First-principles data

Within PBEsol on r²SCAN geometries, dissolved Ni in TaN [P-62m] (rich limits set by the pure elements or spontaneous vacancies, ignoring other compounds) (remark: not checked against measurements; may not be converged with the cell's size; this route is in doubt) is found to have an activation energy for interstitial diffusion at equilibrium under Ta-rich conditions, referenced to the most stable site of 3.74 eV and an activation energy for interstitial diffusion at equilibrium under N-rich conditions, referenced to the most stable site of 6.43 eV.

Dissolved Li in Ta2C [P-3m1] (rich limits set by the pure elements or spontaneous vacancies, ignoring other compounds) was studied in RPBE on r²SCAN geometries (remark: not checked against measurements), where its activation energy for interstitial diffusion at equilibrium under Ta-rich conditions, referenced to the most stable site equals 3.27 eV and its activation energy for interstitial diffusion at equilibrium under C-rich conditions, referenced to the most stable site equals 4.26 eV.

Germanium impurity atoms dissolved in tungsten mononitride [Pm-3m] (chemical-potential range limited by precipitation of the pure elements or by vacancies forming spontaneously, without other compounds as competing phases) was studied in optB86b-vdW on r²SCAN geometries (remark: not checked against measurements), where its activation energy for interstitial diffusion at equilibrium under W-rich conditions, referenced to the most stable site equals 4.82 eV and its activation energy for interstitial diffusion at equilibrium under N-rich conditions, referenced to the most stable site equals 4.82 eV.

Within DFT-r2SCAN, dissolved Ru in IrSi [Pnma] (rich limits set by the pure elements or spontaneous vacancies, ignoring other compounds) (remark: not checked against measurements) is found to have an activation energy for interstitial diffusion at equilibrium under Ir-rich conditions, referenced to the most stable site of 3.80 eV and an activation energy for interstitial diffusion at equilibrium under Si-rich conditions, referenced to the most stable site of 5.26 eV.

Within optB86b-vdW on r²SCAN geometries, sodium impurity atoms dissolved in iridium(IV) oxide [P4₂/mnm] (chemical-potential range limited by precipitation of the pure elements or by vacancies forming spontaneously, without other compounds as competing phases) (remark: not checked against measurements) is found to have an activation energy for interstitial diffusion at equilibrium under Ir-rich conditions, referenced to the most stable site of 1.79 eV and an activation energy for interstitial diffusion at equilibrium under O-rich conditions, referenced to the most stable site of 4.62 eV.

Within RPBE on r²SCAN geometries, dissolved Ge in ZrN [Fm-3m] (rich limits set by the pure elements or spontaneous vacancies, ignoring other compounds) (remark: not checked against measurements) is found to have an activation energy for interstitial diffusion at equilibrium under Zr-rich conditions, referenced to the most stable site of 8.03 eV and an activation energy for interstitial diffusion at equilibrium under N-rich conditions, referenced to the most stable site of 8.14 eV.

Gallium impurity atoms dissolved in hafnium(IV) carbide [Fm-3m] (chemical-potential range limited by precipitation of the pure elements or by vacancies forming spontaneously, without other compounds as competing phases) was studied in optB86b-vdW on r²SCAN geometries (remark: not checked against measurements), where its activation energy for interstitial diffusion at equilibrium under Hf-rich conditions, referenced to the most stable site equals 6.48 eV and its activation energy for interstitial diffusion at equilibrium under C-rich conditions, referenced to the most stable site equals 5.08 eV.

Cadmium impurity atoms dissolved in molybdenum mononitride [Pnma] (chemical-potential range limited by precipitation of the pure elements or by vacancies forming spontaneously, without other compounds as competing phases) was studied in PBEsol on r²SCAN geometries (remark: not checked against measurements; the perfect host can distort, which makes this less sure; this route is in doubt), where its activation energy for interstitial diffusion at equilibrium under Mo-rich conditions, referenced to the most stable site equals 10.45 eV and its activation energy for interstitial diffusion at equilibrium under N-rich conditions, referenced to the most stable site equals 11.52 eV.

Silver impurity atoms dissolved in trimolybdenum silicide [Pm-3n] (chemical-potential range limited by precipitation of the pure elements or by vacancies forming spontaneously, without other compounds as competing phases) was studied in DFT-r2SCAN (remark: not checked against measurements), where its activation energy for interstitial diffusion at equilibrium under Mo-rich conditions, referenced to the most stable site equals 7.90 eV and its activation energy for interstitial diffusion at equilibrium under Si-rich conditions, referenced to the most stable site equals 6.64 eV.

Tantalum impurity atoms dissolved in niobium disilicide [P6₂22] (chemical-potential range limited by precipitation of the pure elements or by vacancies forming spontaneously, without other compounds as competing phases) was studied in PBEsol on r²SCAN geometries (remark: not checked against measurements), where its activation energy for interstitial diffusion at equilibrium under Nb-rich conditions, referenced to the most stable site equals 5.46 eV and its activation energy for interstitial diffusion at equilibrium under Si-rich conditions, referenced to the most stable site equals 7.43 eV.

Within optB86b-vdW on r²SCAN geometries, vanadium impurity atoms dissolved in cobalt disilicide [Fm-3m] (chemical-potential range limited by precipitation of the pure elements or by vacancies forming spontaneously, without other compounds as competing phases) (remark: not checked against measurements) is found to have an activation energy for interstitial diffusion at equilibrium under Co-rich conditions, referenced to the most stable site of 3.20 eV and an activation energy for interstitial diffusion at equilibrium under Si-rich conditions, referenced to the most stable site of 3.20 eV.

Dissolved Pd in V2N [P-31m] (rich limits set by the pure elements or spontaneous vacancies, ignoring other compounds) was studied in DFT-r2SCAN (remark: not checked against measurements), where its activation energy for interstitial diffusion at equilibrium under V-rich conditions, referenced to the most stable site equals 3.96 eV and its activation energy for interstitial diffusion at equilibrium under N-rich conditions, referenced to the most stable site equals 5.60 eV.

Gold impurity atoms dissolved in titanium monosilicide [Pnma] (chemical-potential range limited by precipitation of the pure elements or by vacancies forming spontaneously, without other compounds as competing phases) was studied in PBEsol on r²SCAN geometries (remark: not checked against measurements), where its activation energy for interstitial diffusion at equilibrium under Ti-rich conditions, referenced to the most stable site equals 6.37 eV and its activation energy for interstitial diffusion at equilibrium under Si-rich conditions, referenced to the most stable site equals 4.77 eV.

Tungsten impurity atoms dissolved in ruthenium monosilicide [Pm-3m] (chemical-potential range limited by precipitation of the pure elements or by vacancies forming spontaneously, without other compounds as competing phases) was studied in optB86b-vdW on r²SCAN geometries (remark: not checked against measurements), where its activation energy for interstitial diffusion at equilibrium under Ru-rich conditions, referenced to the most stable site equals 8.33 eV and its activation energy for interstitial diffusion at equilibrium under Si-rich conditions, referenced to the most stable site equals 8.93 eV.

Within PBEsol on r²SCAN geometries, germanium impurity atoms dissolved in titanium disilicide [Cmcm] (chemical-potential range limited by precipitation of the pure elements or by vacancies forming spontaneously, without other compounds as competing phases) (remark: not checked against measurements) is found to have an activation energy for interstitial diffusion at equilibrium under Ti-rich conditions, referenced to the most stable site of 6.69 eV and an activation energy for interstitial diffusion at equilibrium under Si-rich conditions, referenced to the most stable site of 5.69 eV.

Within optB86b-vdW on r²SCAN geometries, platinum impurity atoms dissolved in Ta₄N₅ [I4/m] (chemical-potential range limited by precipitation of the pure elements or by vacancies forming spontaneously, without other compounds as competing phases) (remark: not checked against measurements) is found to have an activation energy for interstitial diffusion at equilibrium under Ta-rich conditions, referenced to the most stable site of 7.25 eV and an activation energy for interstitial diffusion at equilibrium under N-rich conditions, referenced to the most stable site of 5.86 eV.

Within PBEsol on r²SCAN geometries, dissolved Si in W [Pm-3n] (remark: the same calculation in r2SCAN missed its lab check) is found to have an activation energy for interstitial diffusion at equilibrium, referenced to the most stable site of 5.32 eV.

Within DFT-r2SCAN, tin impurity atoms dissolved in zirconium(IV) carbide [Fm-3m] (chemical-potential range limited by precipitation of the pure elements or by vacancies forming spontaneously, without other compounds as competing phases) (remark: not checked against measurements) is found to have an activation energy for interstitial diffusion at equilibrium under Zr-rich conditions, referenced to the most stable site of 7.42 eV and an activation energy for interstitial diffusion at equilibrium under C-rich conditions, referenced to the most stable site of 8.43 eV.

Dissolved Zn in MoP [P-6m2] (rich limits set by the pure elements or spontaneous vacancies, ignoring other compounds) was studied in PBEsol on r²SCAN geometries (remark: not checked against measurements), where its activation energy for interstitial diffusion at equilibrium under Mo-rich conditions, referenced to the most stable site equals 5.38 eV and its activation energy for interstitial diffusion at equilibrium under P-rich conditions, referenced to the most stable site equals 4.69 eV.

Rhodium impurity atoms dissolved in tantalum disilicide [P6₂22] (chemical-potential range limited by precipitation of the pure elements or by vacancies forming spontaneously, without other compounds as competing phases) was studied in DFT-r2SCAN (remark: not checked against measurements), where its activation energy for interstitial diffusion at equilibrium under Ta-rich conditions, referenced to the most stable site equals 4.16 eV and its activation energy for interstitial diffusion at equilibrium under Si-rich conditions, referenced to the most stable site equals 4.46 eV.

Copper impurity atoms dissolved in zirconium disilicide [Cmcm] (chemical-potential range limited by precipitation of the pure elements or by vacancies forming spontaneously, without other compounds as competing phases) was studied in DFT-r2SCAN (remark: not checked against measurements), where its activation energy for interstitial diffusion at equilibrium under Zr-rich conditions, referenced to the most stable site equals 3.64 eV and its activation energy for interstitial diffusion at equilibrium under Si-rich conditions, referenced to the most stable site equals 2.85 eV.

Dissolved Be in Ti [P63/mmc] was studied in RPBE on r²SCAN geometries (remark: the same calculation in r2SCAN missed its lab check), where its activation energy for interstitial diffusion at equilibrium, referenced to the most stable site equals 1.80 eV.

Within optB86b-vdW on r²SCAN geometries, rhodium impurity atoms dissolved in columbium [Im-3m] (remark: the same calculation in r2SCAN missed its lab check) is found to have an activation energy for interstitial diffusion at equilibrium, referenced to the most stable site of 3.62 eV.